Computed values

| crystal | space group | functional | remark | top optical phonon [cm⁻¹] |
|---|---|---|---|---|
| Sc3PTe2 | I4/mmm | HSE06 hybrid DFT | without LO-TO splitting | 418 |